* Sb at the Σ5 (001) twist grain boundary in bcc Mo, one solute atom per 0.99 nm²: r2SCAN (remark: only its sign was checked against measurements) ΔW$_{sep}$ per solute atom (Rice-Wang), as-cleaved solute site, negative for embrittlement -2.27 eV, areal change in separation energy caused by the solute, with no solute rearrangement to other sites on the fracture surface -0.37 J/m²